- ZrTe2 (space group C2/m): r2SCAN+rVV10 mean Bader effective charge Q_B of Zr 1.60 e, mean Bader effective charge Q_B of Te -0.80 e